{"formula": "BaTiBi3", "sg": "P63/mmc", "case": "Sr substituting for Ba, 1 in 6", "xc": "BEEF-vdW", "remark": "doubtful: it includes the strain energy of another functional's geometry", "substitutional energy [eV]": 0.53}